Calculated properties

Task: estimate the PBEsol on HSE06 geometries result for Ru on the Al site in 2H-aluminum nitride (charge +2, spin 1/2, about Cs symmetry, nucleus: Ru with 4 N at 1.86 to 1.96 Å, part of the defect and with the most spin) (remark: not checked against measurements).
Answer: ¹⁰¹Ru quadrupole coupling constant CQ 162 MHz